compound & symmetry & theory & Zn-site Vzz [×10²¹ V/m²] & ηQ(Zn) & Zn NQCC (absolute value) [MHz] & highest NQR transition frequency for Zn [MHz] \\
\hline
ZnFe2Mn & P4/mmm & r2SCAN & -4.38 & 0.00 & 12.9 & 3.88 \\